compound & space group & functional & result \\
\hline
Sr$_{2}$ZnPtO$_{6}$ (strontium zinc platinum oxide) & I4/m, No. 87 & DFT (r2SCAN) & unscreened plasma energy of free electrons 1.58 eV; sunlight absorbed by an opaque piece 78 %; daylight through a 10 nm film 83 %; width of hyperbolic range 0.00 eV; mean interband ε2 from 800 to 2500 nm 5.9 \\
RbPtGe$_{2}$ (rubidium platinum germanide) & Cmcm, No. 63 & DFT (r2SCAN) & unscreened plasma energy of free electrons 3.78 eV; least unscreened plasma energy over polarisations 1.97 eV; lowest plasmon 11.90 eV; sunlight absorbed by an opaque piece 53 %; daylight through a 10 nm film 38 %; width of hyperbolic range 0.00 eV \\
NiAuO$_{2}$ (nickel gold oxide) & P6$_{3}$/mmc, No. 194 & r2SCAN+U & unscreened plasma energy of free electrons 4.20 eV; least unscreened plasma energy over polarisations 3.58 eV; lowest plasmon 7.42 eV; sunlight absorbed by an opaque piece 55 %; daylight through a 10 nm film 73 %; width of hyperbolic range 0.00 eV \\
Ba$_{2}$AuSe (barium gold selenide) & Cmcm, No. 63 & r2SCAN+rVV10 & unscreened plasma energy of free electrons 2.65 eV; least unscreened plasma energy over polarisations 0.94 eV; lowest plasmon 8.77 eV; sunlight absorbed by an opaque piece 68 %; daylight through a 10 nm film 72 %; width of hyperbolic range 0.46 eV \\
Pd$_{2}$Au$_{3}$Sn$_{2}$ intermetallic & C2/m, No. 12 & DFT (r2SCAN) & unscreened plasma energy of free electrons 5.38 eV; least unscreened plasma energy over polarisations 5.13 eV; lowest plasmon 12.38 eV; plasmonic quality −ε1/ε2 at 633 nm 0.80; sunlight absorbed by an opaque piece 31 %; daylight through a 10 nm film 29 % \\
La2MgAg3Zn4 & P-4m2 & DFT (r2SCAN) & unscreened plasma energy of free electrons 5.03 eV; least unscreened plasma energy over polarisations 4.31 eV; lowest plasmon 11.24 eV; plasmonic quality −ε1/ε2 at 633 nm 0.60; sunlight absorbed by an opaque piece 30 %; daylight through a 10 nm film 35 % \\
TiPd$_{6}$Pt intermetallic & P4/mmm, No. 123 & DFT (r2SCAN) & unscreened plasma energy of free electrons 4.14 eV; least unscreened plasma energy over polarisations 3.90 eV; lowest plasmon 8.30 eV; plasmonic quality −ε1/ε2 at 633 nm 0.42; sunlight absorbed by an opaque piece 31 %; daylight through a 10 nm film 13 % \\
Zr$_{2}$Ni$_{6}$Zn intermetallic & C2/m, No. 12 & DFT (r2SCAN) & unscreened plasma energy of free electrons 2.85 eV; least unscreened plasma energy over polarisations 2.53 eV; lowest plasmon 15.29 eV; plasmonic quality −ε1/ε2 at 633 nm 0.29; sunlight absorbed by an opaque piece 36 %; daylight through a 10 nm film 23 % \\
CrMn$_{2}$B$_{6}$ (chromium manganese boride) & Immm, No. 71 & DFT (r2SCAN) & unscreened plasma energy of free electrons 1.82 eV; least unscreened plasma energy over polarisations 1.50 eV; sunlight absorbed by an opaque piece 51 %; daylight through a 10 nm film 20 %; width of hyperbolic range 0.00 eV; mean interband ε2 from 800 to 2500 nm 16 \\
CuAg2Zn & Imm2 & DFT (r2SCAN) & unscreened plasma energy of free electrons 8.09 eV; least unscreened plasma energy over polarisations 7.56 eV; plasmonic quality −ε1/ε2 at 633 nm 5.4; sunlight absorbed by an opaque piece 14 %; daylight through a 10 nm film 51 %; width of hyperbolic range 0.00 eV \\
SrY$_{3}$Rh$_{8}$ intermetallic & R3m, No. 160 & DFT (r2SCAN) & unscreened plasma energy of free electrons 3.96 eV; least unscreened plasma energy over polarisations 3.74 eV; lowest plasmon 9.73 eV; plasmonic quality −ε1/ε2 at 633 nm 0.79; sunlight absorbed by an opaque piece 33 %; daylight through a 10 nm film 24 % \\
BaRuGe$_{2}$ (barium ruthenium germanide) & P2$_{1}$/m, No. 11 & DFT (r2SCAN) & unscreened plasma energy of free electrons 2.76 eV; least unscreened plasma energy over polarisations 2.39 eV; lowest plasmon 12.62 eV; sunlight absorbed by an opaque piece 49 %; daylight through a 10 nm film 29 %; width of hyperbolic range 0.00 eV \\
Li$_{3}$Rh$_{2}$Zn intermetallic & Fddd, No. 70 & DFT (r2SCAN) & unscreened plasma energy of free electrons 3.20 eV; least unscreened plasma energy over polarisations 2.17 eV; lowest plasmon 8.04 eV; sunlight absorbed by an opaque piece 42 %; daylight through a 10 nm film 20 %; width of hyperbolic range 0.00 eV \\
Ni$_{2}$RhCu intermetallic & I4/mmm, No. 139 & DFT (r2SCAN) & unscreened plasma energy of free electrons 5.36 eV; least unscreened plasma energy over polarisations 4.33 eV; plasmonic quality −ε1/ε2 at 633 nm 0.60; sunlight absorbed by an opaque piece 29 %; daylight through a 10 nm film 17 %; width of hyperbolic range 0.00 eV \\
Zr$_{3}$NbC$_{4}$ (zirconium niobium carbide) & Cmmm, No. 65 & DFT (r2SCAN) & unscreened plasma energy of free electrons 5.05 eV; least unscreened plasma energy over polarisations 4.99 eV; lowest plasmon 16.55 eV; sunlight absorbed by an opaque piece 54 %; daylight through a 10 nm film 32 %; width of hyperbolic range 0.00 eV \\
Sr$_{2}$Mg$_{5}$As$_{3}$N$_{2}$ & I4/mmm, No. 139 & DFT (r2SCAN) & unscreened plasma energy of free electrons 2.04 eV; least unscreened plasma energy over polarisations 1.15 eV; lowest plasmon 1.32 eV; width of clear window above plasmon 0.00 eV; sunlight absorbed by an opaque piece 72 %; daylight through a 10 nm film 82 % \\
La6AgAl & I4/mmm & DFT (r2SCAN) & unscreened plasma energy of free electrons 2.95 eV; least unscreened plasma energy over polarisations 2.74 eV; lowest plasmon 10.96 eV; plasmonic quality −ε1/ε2 at 633 nm 0.53; sunlight absorbed by an opaque piece 31 %; daylight through a 10 nm film 19 % \\
Au$_{6}$Ga$_{2}$Ge (gold gallium germanide) & C2/m, No. 12 & DFT (r2SCAN) & unscreened plasma energy of free electrons 6.36 eV; least unscreened plasma energy over polarisations 5.70 eV; lowest plasmon 11.38 eV; plasmonic quality −ε1/ε2 at 633 nm 1.0; sunlight absorbed by an opaque piece 24 %; daylight through a 10 nm film 22 % \\
eta-carbide Mo$_{6}$Ni$_{6}$C & - & DFT (r2SCAN) & unscreened plasma energy of free electrons 2.29 eV; plasmonic quality −ε1/ε2 at 633 nm 0.37; sunlight absorbed by an opaque piece 31 %; daylight through a 10 nm film 15 %; mean interband ε2 from 800 to 2500 nm 81 \\
Hf3NiIr2Ga2Al & Amm2 & DFT (r2SCAN) & unscreened plasma energy of free electrons 1.88 eV; least unscreened plasma energy over polarisations 0.96 eV; lowest plasmon 17.64 eV; sunlight absorbed by an opaque piece 46 %; daylight through a 10 nm film 23 %; width of hyperbolic range 0.00 eV \\
BaAu$_{2}$Si$_{2}$ (barium gold silicide) & P4/nmm, No. 129 & DFT (r2SCAN) & unscreened plasma energy of free electrons 5.03 eV; least unscreened plasma energy over polarisations 3.52 eV; lowest plasmon 12.13 eV; plasmonic quality −ε1/ε2 at 633 nm 0.23; sunlight absorbed by an opaque piece 40 %; daylight through a 10 nm film 33 % \\
NbVAs (niobium vanadium arsenide) & Pnma, No. 62 & DFT (r2SCAN) & unscreened plasma energy of free electrons 3.81 eV; least unscreened plasma energy over polarisations 3.60 eV; lowest plasmon 21.37 eV; plasmonic quality −ε1/ε2 at 633 nm 0.11; sunlight absorbed by an opaque piece 39 %; daylight through a 10 nm film 22 % \\
La2ScAgO & P4/mmm & DFT (r2SCAN) & unscreened plasma energy of free electrons 3.62 eV; least unscreened plasma energy over polarisations 3.14 eV; lowest plasmon 11.49 eV; plasmonic quality −ε1/ε2 at 633 nm 0.27; sunlight absorbed by an opaque piece 44 %; daylight through a 10 nm film 32 % \\
Mn$_{2}$GaS$_{4}$ (manganese gallium sulfide) & Fd$\bar{3}$m, No. 227 & DFT (r2SCAN) & unscreened plasma energy of free electrons 1.97 eV; lowest plasmon 1.13 eV; width of clear window above plasmon 0.00 eV; sunlight absorbed by an opaque piece 72 %; daylight through a 10 nm film 82 %; mean interband ε2 from 800 to 2500 nm 7.2 \\